Computed values

Crystal & Space group & Theory & Remark & ΔH$_{f}$ [eV atom⁻¹] \\
\hline
trigonal Ge$_{2}$Te$_{3}$ & P$\bar{3}$1m, no. 162 & PET-MAD-S 1.6 (machine-learned potential) & doubtful: it includes the strain energy of another functional's geometry & -0.04 \\